DFT results

Q: What does PBEsol give for ordered AlAs0.25P0.75 (P-43m)?
A: The average electron effective mass is 0.29 m_0.

Task: estimate the r²SCAN result for a 2D sheet of MoSeTe (P63mc) (number of layers: 2).
Answer: average electron effective mass 0.58 m_0

Task: estimate the PBE result for TiSiO4 (Cmmm).
Answer: average electron effective mass 0.83 m_0

Task: estimate the PBEsol result for SnSi2S6 (C2).
Answer: average electron effective mass 0.45 m_0